free-standing wz-GaN(0001) (bulk space group P6_3mc, thickness of 2 cation layers), adsorption of OH⁻ at the positive polar face and H⁺ at the opposite face, each at an areal density of 3 per 35 Å², 2×2 cell
functional: one-shot HSE06 on r²SCAN+rVV10 orbitals and geometries
remark: not checked against measurements; rough, as the bare film leaves this phase
reaction energy relative to the bare film per pair of charges added to the surfaces, with uptake of H2O (negative if favorable): -1.477 eV

pyridine adsorbed on bare In0.5Ga0.5As(110), molecular adsorption, coverage 0.69 nm⁻²
functional: r²SCAN+rVV10
remark: this method missed its lab check; the alloy is an ordered stand-in
binding energy to the surface (negative if bound): -1.32 eV

initially unpassivated ruthenium (0001) surface with sulfur adsorbed to an areal density of 11.9 atoms/nm², reaction H2S(g) → S(surface) + H2(g), in-plane supercell area: 0.76 nm2
functional: RPBE//r²SCAN+rVV10
remark: r2SCAN+rVV10 missed its lab check; a rebuilt layer, which a real surface needn't reach
mean reaction energy between zero coverage and this coverage: -0.98 eV

complexation reaction [ZrF(OH)3(H2O)2] + HF ⇌ [ZrF2(OH)2(H2O)2] + H2O in aqueous medium
functional: ωB97M-V/C-PCM//B3LYP-D4 with no outer waters
remark: not checked against measurements, and ωB97M-V/SMD's mean absolute error on binding constants is 8.1 log units
log_10 K (25 °C): 11.5

H-covered Si(001)-2×1, band of the rock of SiH2 bonded to two Si (the lower in wavenumber of 2 such; one mode per cell) at the reacting site before the step H* + H* → H2(g) (with both atoms from the first of two neighbouring top atoms that aren't dimerised (SiH-H and SiH-H); each site atom also has an outer H), 2.4 nm² cell
functional: r²SCAN+rVV10
remark: less sure, as it couples to atoms that were held
band position (harmonic approximation): 381 1/cm
harmonic wavenumber ν̃ of the deuterated analogue (D instead of H): 302 1/cm

4H-carborundum, Co atom occupying a Si lattice site, Si(h) site, total magnetization 4 μ_B (q = -1) and 3 μ_B (q = -2)
functional: DD-r²SCAN
remark: the spin is unsure; such values missed their lab check
free-to-bound emission linewidth at 0 K (electron capture in charge state -1): 0.36 eV
PL FWHM (0 K, hole capture, initial charge -2): 0.37 eV

gaseous Si(NEtMe)(OMe)3⁺, doublet, cation of: (ethylmethylamino)trimethoxysilane
functional: ωB97X-D3(BJ)
ZPE: 6.560 eV

a-InGaZnO4 (cooling rate 270 K/ps), In atom (neighbours O at 2.13, 2.14, 2.15, 2.17, 2.23 and 2.51 Å; nearest metal Zn at 2.99 Å; 3.74 Å from the defect) at an O vacancy (charge +1; the missing O was bonded to 2 In, 1 Ga and 1 Zn; nearest metals Ga at 1.9 Å, Zn at 2.0 Å, In at 2.2 Å, In at 2.3 Å and Ga at 3.7 Å)
functional: r2SCAN
remark: not checked against measurements; a learned potential made the glass; it may ionize in a larger cell; this method's Ga and In couplings were 30 to 70% too small in two measured radicals; the isotropic part lacks core polarization; this form is never the stable one in HSE06
A_iso(¹¹⁵In): 206 MHz
¹¹⁵In hyperfine interaction along the principal axis of weakest coupling: 204 MHz
middle eigenvalue of the In-115 hyperfine matrix (ordered by magnitude): 204 MHz
¹¹⁵In HFCC (largest-magnitude principal component): 209 MHz

initially bare α-MoO3(010), after replacing 10.8 O per nm² by 2 F each, reaction O(surface) + 2 HF(g) → 2 F(surface) + H2O(g), 1.29 nm² cell
functional: RPA@PBEsol//r²SCAN+rVV10
remark: not checked against measurements; a rebuilt layer, which a real surface needn't reach; the slab may be too thin
mean reaction energy between zero coverage and this coverage: -0.13 eV

interstitial O at the asymmetric 48.9° grain boundary (1 -4 0)/(-10 -2 7) (Σ51) in bcc Mo, site ranked 2 of 121 from the most stable by a learned potential, 0.81 solute atoms per nm²
functional: r2SCAN
closest O-Mo approach: 2.06 Å
oxygen solute charge by Bader partitioning: -1.23 e
oxygen solute atomic volume from Voronoi tessellation: 12.1 Å3

corundum (aluminium oxide), pair made of a C atom occupying an O lattice site and a N atom occupying an O lattice site, q = 0, S = 1/2, approximately C1 symmetry
functional: r²SCAN on HSE06 geometries
sum of Al atomic spin populations: 0.13 electrons
sum of C atomic spin populations: 0.62 electrons
sum of N atomic spin populations: 0.08 electrons
sum of O atomic spin populations: 0.16 electrons

gaseous Co(CO)(NO)(NCMe), name: (acetonitrile)(carbonyl)(nitrosyl)cobalt
functional: ωB97M-V//ωB97X-D3(BJ)
remark: spin-contaminated
ΔE for cation relaxation from the neutral equilibrium structure: -0.30 eV

NH2/NH-terminated amorphous Si3N4 (4.3 NH2/nm², 4.3 NH/nm²), reaction ZrCl4 → ZrCl3* + Cl*, 1.16 nm² periodic slab model
functional: optB88-vdW//r²SCAN+rVV10
remark: not checked against measurements; its edge-sharing tetrahedra may be unusually reactive; one patch of a glass that a learned potential made; other bonds change too; the slab has a lower form
final-state energy with products adsorbed, relative to reactants at infinite separation: -1.97 eV

two-atom system of uncharged Li and O in free space, energetically lowest electronic state obtained
functional: scalar-relativistic r²SCAN
HOMO eigenvalue at an interatomic distance of 1.2 Å: -6.17 eV
HOMO eigenvalue at an interatomic distance of 1.3 Å: -5.82 eV

an O dangling bond (backed by two Hf) near the interface of amorphous HfO2 on monolayer MoS2, 1.2 Å into the amorphous HfO2 from interface 1
functional: r²SCAN+rVV10
remark: one site in one model; shallow levels aren't counted
q (stable for all EF in the 1L-MoS2 gap): -1 e

perovskite SrHfO3, (110) film at -2% biaxial strain, space group Pnma, pseudocubic axes a ≤ b
functional: r²SCAN+rVV10
remark: not checked against measurements
lattice constant a: 4.069 Å
lattice parameter b: 4.069 Å
c-axis lattice constant: 3.994 Å
formula-unit volume: 66.09 Å3
average cation–anion–cation bond angle between linked octahedra: 156.1 degrees
maximum deviation of the cell angles from 90°: 2.1 degrees

clean (010) face of orthorhombic NiSi (Pnma, shortest axis b), C atom (bonded to 3 H and Al) of intact adsorbed AlMe3, 0.89 nm⁻² coverage
functional: r²SCAN on r²SCAN+rVV10 geometries
remark: the thin slab distorts; the surface is metastable, as it has a lower form; at best metastable, as a reacted form is lower
net Bader charge of the carbon atom in the ground state: -0.68 e
net Bader charge of the core-ionized carbon atom, core-hole charge included: -1.35 e
number of electrons gained by the adsorbate on core-hole formation from Bader analysis, which overestimates the charge transfer: 0.44

dried amorphous SiO2, with strained, exposed Si and 1.4 free OH per nm², surface O atom (bonded to 2 Si, and to Al of the adsorbate; 0.4 Å below the adsorbate-free surface's top heavy atom) beside intact adsorbed AlMe3, coverage 0.69 per nm²
functional: r²SCAN on r²SCAN+rVV10 geometries
remark: one small patch, and a learned potential made the glass; the surface is metastable, as it has a lower form; partly dissociated, with a bond stretched by over 18%; at best metastable, as a reacted form is lower
net Bader charge of the oxygen atom in the ground state: -1.66 e
net Bader charge of the core-ionized oxygen atom, core-hole charge included: -0.97 e

gaseous C2F5CH=CH2⁻, doublet, much stretched, anion of: 3,3,4,4,4-pentafluoro-1-butene
functional: ωB97X-D3(BJ)
remark: the ion is at best metastable
shortest carbon–hydrogen distance: 1.084 Å
shortest C-C distance: 1.371 Å
shortest carbon–fluorine distance: 1.344 Å

a-InGaZnO (In:Ga:Zn = 2:1:1), O atom (bonded to 1 In, 1 Ga and 1 Zn; 3.27 Å from the defect) at interstitial H (charge -1; as H on metal; nearest metals Ga at 1.6 Å, In at 2.1 Å, Ga at 2.9 Å, Ga at 3.3 Å and Ga at 3.7 Å)
functional: HSE06 on r²SCAN geometries
remark: such values missed their lab check; a learned potential made the glass; usually not the lowest form at this charge; includes a lasting rearrangement of the glass
C_Q(¹⁷O): 6.18 MHz

two-atom system of uncharged O and Hg in free space, lowest-energy spin-unrestricted solution found
functional: scalar-relativistic r²SCAN
expectation value of S² at a separation of 0.5 Å: 0.00
expectation value of S² at a separation of 0.6 Å: 0.00
expectation value of S² at a separation of 0.7 Å: 0.00
expectation value of S² at a separation of 0.8 Å: 0.00
expectation value of S² at a separation of 0.9 Å: 0.00
expectation value of S² at a separation of 1 Å: 0.00

an adlayer of atomic H on Al-terminated NiAl(100), 1.0 nm² cell
functional: harmonic free energies on r²SCAN+rVV10//rev-vdW-DF2
remark: not checked against measurements; rough, and ignores reactions
coverage in equilibrium with 10 Pa of H2 at 200 °C: 4.0 per nm²
coverage in equilibrium with 10 Pa of H2 at 300 °C: 1.0 per nm²
coverage in equilibrium with 10 Pa of H2 at 400 °C: 0.0 per nm²

conversion of Si(OH)(CH3)3 and H3PO4 to Si(CH3)3(OP(O)(OH)2) and H2O in aqueous medium, 1 M in pure H2O, no dissociation, no explicit solvent waters
functional: ωB97M-V/SMD//B3LYP-D4
remark: checked against only a few measurements
reaction Gibbs energy ΔrG at 25 °C: -9.9 kJ/mol
Eel(products) − Eel(reactants): -28.2 kJ/mol

vacancy on an inner site of N in free-standing monolayer MoSi2N4
functional: rev-vdW-DF2
thermodynamically stable charge state with the Fermi level at mid-gap: 0.00 e

CN/Al3Ti(110) adlayer system with Al termination, periodic surface cell of 1.4 square nanometres
functional: RPBE//rev-vdW-DF2
remark: not checked against measurements; the surface itself rearranges
average formation energy ΔE_form per adsorbed species at 2.9 adsorbates/nm², with gaseous CH4, NH3 and H2 as references: 2.61 eV
average formation energy ΔE_form per adsorbed species at 4.3 adsorbates/nm², with gaseous CH4, NH3 and H2 as references: 2.57 eV

reaction IrO2I2(g) + e⁻ → IrOI2⁺(g) + O⁻(g) + e⁻
functional: B2GP-PLYP-D3(BJ)//ωB97X-D3(BJ)
remark: not checked against measurements; spin-contaminated; a ground state's spin is unsure
thermochemical threshold at 0 K: 10.50 eV

gas-phase electron-impact reaction e + Mg(O2CH) → Mg + O2CH⁺ + 2e with rearrangement of the cation
functional: CCSD(T)//ωB97X-D3(BJ)
remark: not checked against measurements
thermochemical threshold at 0 K: 11.26 eV

dipolar dissociation (DD) channel e⁻ + MgBr(OH) → [OH]⁻ + [MgBr]⁺ + e⁻ (gas phase)
functional: PBE0-D3(BJ)//ωB97X-D3(BJ)
remark: not checked against measurements
thermochemical threshold at 0 K: 10.49 eV

bare Cu(111) surface, HfCl4 adsorbed on a full inhibitor layer of benzotriazole (bound by benzotriazole → C6H4N3* + ½ H2; 4.7 per nm²), 1.48 nm² periodic slab model
functional: optB88-vdW//r²SCAN+rVV10
remark: not checked against measurements
non-dissociative adsorption energy (negative if bound): -0.44 eV

pristine TiN(100), surface N atom (bonded to 5 Ti, and to Mo of the adsorbate; 0.1 Å above the adsorbate-free surface's top heavy atom) beside intact adsorbed MoCl5, 0.86 nm⁻² coverage
functional: r²SCAN on r²SCAN+rVV10 geometries
remark: may be in another magnetic state; may include a change of magnetic state
net Bader charge of the core-ionized nitrogen atom, core-hole charge included: -1.51 e

the gas-phase dissociative ionization e⁻ + SiMe3(NEt2) → SiMe2(NEt2) + CH3⁺ + 2 e⁻
functional: r²SCAN-D4//ωB97X-D3(BJ)
remark: not checked against measurements
thermochemical threshold at 0 K: 13.67 eV

polar Pca2₁ phase of HfO2 with 3.12 cat.% Ca and compensating vacancies on 1.56% of O sites, (001) film, -3% biaxial strain, one Hf31CaO63 SQS
functional: HSE06 on r²SCAN+rVV10 geometries
remark: not checked against measurements
calculated band gap (counting any defect levels): 5.2 eV